Computed values

According to harmonic transition-state theory on rev-vdW-DF2, the reaction Si3H8* → SiH3SiH2SiH2* + H* on Ni/Si-terminated NiSi(111) precovered with 2.6 PF3 per nm² (1.16 nm² cell) (remark: this method missed its lab check on clean surfaces' barriers) has a log10 kb (s⁻¹ per site, unit coverages) at 300 °C of 0.8. According to harmonic transition-state theory on RPBE//rev-vdW-DF2, N2H4* → NH2NH* + H* on Ru(0001) with 2.9 trimethylenemethane units per nm² preadsorbed (1.02 nm² cell, tmm: trimethylenemethane) has a log10 kb (s⁻¹ per site, unit coverages) at 300 °C of 3.3.